compound	symmetry	system	functional	V/N [Å³ per atom]
Pb3ZrTi2O9	Pm, No. 6	+1.6% strain applied along the [001] axis	PBEsol	13
TiTaNbCo9	P4mm	-	PET-OMat-S (machine-learned potential)	12